Simulation summary

Task: estimate the r2SCAN+rVV10 result for the reaction Te-O + HF → Te-F + H-O of one molecule with one Te-O bond in amorphous-phase TeO2 (at one 1.91 Å bond picked as typical, with the attacked Te bonded to 3 O, and the leaving O to 2 Te at an angle of 131° to the bond, in the product) (remark: a learned potential made the glass; the molecule splits at another bond first; the attacked bond doesn't fully break).
Answer: Te···O separation of the attacked centre and the leaving atom 2.04 Å, internuclear distance r between the attacked tellurium and the fluorine of the attacking molecule 2.16 Å, r(F_mol···H_transferred) 2.58 Å and separation between the departing oxygen and the hydrogen being transferred 0.99 Å